| compound | system | theory | remark | BE(Mo 3d5/2) relative to the Fermi edge with single-line experimental calibration [eV] | Mo 3d5/2 BE shift from the substrate signal [eV] |
|---|---|---|---|---|---|
| pristine molybdenum (110) substrate | surface Mo atom (bonded to 10 Mo, and to F and B of the adsorbate; 0.1 Å above the adsorbate-free surface's top heavy atom; one of 3 alike) beside intact adsorbed BF3, coverage 0.89 per nm² | PBEsol ΔSCF on r2SCAN+rVV10 geometries | its lab check passed, but had no case like this | 227.86 | -0.04 |